| Crystal | Symmetry | Functional | Largest lasting moment of a d shell in the paramagnet [μB] | Largest instantaneous moment of a d shell [μB] | Mass enhancement of the quasiparticles |
|---|---|---|---|---|---|
| MoRh8 | I4/mmm, #139 | PBEsol+DMFT | 0.112 | 1.781 | 1.198 |